DFT results

formula & theory & remark & static dielectric constant \\
\hline
amorphous In25.6Zn8.9Hf3.2Sn2.8O59.4 & r2SCAN meta-GGA & a learned potential made the glass & 16.530 \\
amorphous Zr79Si21 oxide & r2SCAN meta-GGA & a learned potential made the glass & 19.157 \\
amorphous Zn56Sn34W10 oxide & r2SCAN meta-GGA & a learned potential made the glass & 16.651 \\
amorphous La60Hf40 oxide & r2SCAN meta-GGA & a learned potential made the glass & 22.961 \\
amorphous SiC0.389 (density 2.301 g/cm³) & r2SCAN meta-GGA & a learned potential made the glass & 15.773 \\
amorphous La13.9Hf9.5Si7Al6.2O63.3 & r2SCAN meta-GGA & a learned potential made the glass & 15.543 \\
amorphous germanium-antimony-selenium (23 at.% Ge, 22 at.% Sb and 55 at.% Se) & r2SCAN meta-GGA & a learned potential made the glass & 17.955 \\
amorphous gallium-germanium-arsenic-selenium (29 at.% Ga, 11 at.% Ge, 21 at.% As and 39 at.% Se) & r2SCAN meta-GGA & a learned potential made the glass & 13.684 \\
amorphous In21.8Hf11.1Sn4.1O63 & r2SCAN meta-GGA & a learned potential made the glass & 17.259 \\
amorphous Ta22.7Si6.8O70.5 & r2SCAN meta-GGA & a learned potential made the glass & 14.046 \\
amorphous germanium-arsenic-antimony-tellurium (20 at.% Ge, 22 at.% As, 21 at.% Sb and 37 at.% Te) & r2SCAN meta-GGA & a learned potential made the glass & 31.269 \\
amorphous B47N30H23 at 2.021 g/cm³ & r2SCAN meta-GGA & a learned potential made the glass & 6.012 \\
amorphous Al35.2La4.8O60 & r2SCAN meta-GGA & a learned potential made the glass & 10.246 \\
amorphous Hf38Al34Si28 oxide & r2SCAN meta-GGA & a learned potential made the glass & 9.486 \\
amorphous La25.6Hf9Si3O62.4 & r2SCAN meta-GGA & a learned potential made the glass & 21.081 \\
amorphous Si21.7Sr8.6B7.1O62.6 & r2SCAN meta-GGA & a learned potential made the glass & 5.937 \\